compound, system, method, remark, result
(0001)-oriented β-Si₃N₄ with surface concentrations of 6.0 × 10¹⁴ NH₂/cm² and 6.0 × 10¹⁴ NH/cm², "surface N atom (bonded to H and Si, and to Ga of the adsorbate; accepting an H bond from N, donating an H bond to N; level with the adsorbate-free surface's top heavy atom) beside the adsorbed product of the step N-H* + GaMe3 → N-GaMe2* + CH4, coverage 0.67 per nm²", r2SCAN ΔSCF on r2SCAN+rVV10 geometries, "its lab check passed, but had no case like this; the product may have lower forms", "core-level N 1s binding energy (from the vacuum level of the adsorbate-free surface, calibrated to one measured line) 400.96 eV; core-level N 1s binding-energy shift (relative to the substrate's own line) 0.54 eV; initial-state part of the N 1s shift (relative to the substrate's own line) 0.45 eV; final-state (screening) part of the N 1s shift (relative to the substrate's own line) 0.09 eV"
a-HfO₂-coated a-In₂O₃, added N atom (bonded to 2 O at 1.40 Å and 1 Hf at 2.05 Å; 0.8 Å into the amorphous In2O3 from the interface) at an O vacancy with added NH (charge +4; 1.3 Å into the amorphous In2O3 from the interface) in a stack, HSE06 ΔSCF, atoms' shifts narrowly missed their lab check; one small model of the interface; includes a wider rearrangement of the stack; atoms move off their sites; the passivant doesn't stay bonded at the defect, "core-level N 1s binding energy (from the valence band maximum of amorphous In2O3, calibrated to one measured line) 398.34 eV"
bare AlN(10-10), "surface N atom (bonded to 3 Al, and to C of the adsorbate; 0.3 Å below the adsorbate-free surface's top heavy atom) beside intact adsorbed CO2, coverage 1.08 per nm²", PBEsol ΔSCF on r2SCAN+rVV10 geometries, "its lab check passed, but had no case like this", "core-level N 1s binding energy (from the vacuum level of the adsorbate-free surface, calibrated to one measured line) 402.76 eV; core-level N 1s binding-energy shift (relative to the substrate's own line) 1.40 eV"
"bare, unpassivated (001) surface of the C54 polymorph of TiSi₂", "N atom (in C12H29N3Ta; bonded to C and Ta) of reacted Ta(NtBu)(NEt2)3 (split into C12H29N3Ta (on Si and Ti) and C4H10N (on Si and Ti)), coverage 0.64 per nm²", PBEsol ΔSCF on r2SCAN+rVV10 geometries, "its lab check passed, but had no case like this; the thin slab distorts; the surface is metastable, as it has a lower form; other products may be lower", "core-level N 1s binding energy (from the Fermi level, calibrated to one measured line) 396.83 eV"